SevenNet-0 (machine-learned potential) run on BaHfRuAs2 (space group I-4m2) finished: bulk modulus B = 56 GPa
PET-OMat-S (machine-learned potential) run on Fe3Mo3Ge2 (space group R32) finished: bulk modulus B = 199 GPa
PET-MAD-S 1.6 (machine-learned potential) run on Hg4SeTe3 (space group P-4m2) finished: bulk modulus B = 40 GPa
DFT-r2SCAN run on WNi2 (space group Immm) finished: bulk modulus B = 274 GPa
DFT-HSE06 run on Fe2CoGe (space group P4/mmm) finished: bulk modulus B = 131 GPa
PET-OMat-S (machine-learned potential) run on Zr2NbNi2 (space group Immm) finished: bulk modulus B = 135 GPa
DFT (LDA) run on Cs2K2OI2 (space group I4/mmm) finished: bulk modulus B = 17 GPa
SOGGA run on IrPdCuGa (space group F-43m) finished: bulk modulus B = 229 GPa
PET-MAD-S 1.6 (machine-learned potential) run on WNbSi (space group Pmmn) (remark: doubtful: it relaxed to a cell whose proportions differ from the given one's by over 8%) finished: bulk modulus B = 219 GPa
DFT-PBEsol run on La2Rh3Ni (space group R-3m) finished: bulk modulus B = 146 GPa
DFT-PBEsol run on Ba2Zn2SiPb (space group P-6m2) finished: bulk modulus B = 42 GPa
PET-OMat-S (machine-learned potential) run on Fe5Ge (space group Cmmm) finished: bulk modulus B = 128 GPa
PET-MAD-S 1.6 (machine-learned potential) run on TlPbGaF6 (space group P3) finished: bulk modulus B = 17 GPa
MACE-MPA-0 (machine-learned potential) run on LuCoBN (space group P4/nmm) finished: bulk modulus B = 214 GPa
DFT-PBEsol run on InGaTeS5 (space group P1) (remark: doubtful: it relaxed to a cell whose proportions differ from the given one's by over 8%) finished: bulk modulus B = 15 GPa
MACE-MPA-0 (machine-learned potential) run on SrPdP (space group P-6m2) finished: bulk modulus B = 76 GPa
SevenNet-0 (machine-learned potential) run on AuCdAlS3 (space group Cm) finished: bulk modulus B = 42 GPa
DFT-PBEsol run on Sc2RuNi (space group Fm-3m) finished: bulk modulus B = 140 GPa
PET-MAD-S 1.6+D3(BJ) (machine-learned potential) run on Be2Zn2Se3S (space group Cm) finished: bulk modulus B = 75 GPa
DFT (LDA) run on Cd3HgSeTe3 (space group R3m) finished: bulk modulus B = 47 GPa
PET-MAD-S 1.6 (machine-learned potential) run on VMo2N3 (space group R32) finished: bulk modulus B = 267 GPa
DFT-PBEsol run on KAgCaSeS (space group P-1) finished: bulk modulus B = 18 GPa
DFT-PBEsol run on wurtzite zinc selenide finished: bulk modulus B = 66 GPa [measured: ZnSe (F-43m): bulk modulus 64 GPa]
DFT-PBEsol run on LiAg3HfSe4 (space group P-43m) finished: bulk modulus B = 35 GPa
DFT-PBEsol run on AlPS2TeSe (space group P1), 1/1 SL finished: bulk modulus B = 21 GPa
DFT-PBEsol run on Sc2InN3 (space group P-3m1) finished: bulk modulus B = 202 GPa
DFT-PBEsol run on Cd2Hg4Se5S (space group Cm) finished: bulk modulus B = 53 GPa
PET-MAD-S 1.6 (machine-learned potential) run on LaCuAs (space group P63/mmc) finished: bulk modulus B = 80 GPa
HSE03 run on Ta5Cr (space group P-3m1) finished: bulk modulus B = 201 GPa
DFT-PBEsol run on RhIrNi2Al4 (space group Pmm2) finished: bulk modulus B = 199 GPa
DFT-PBEsol run on SrCaMg4Al2Sn2 (space group Amm2) finished: bulk modulus B = 44 GPa
DFT-PBEsol run on Mo2W7 (space group P-3m1) finished: bulk modulus B = 314 GPa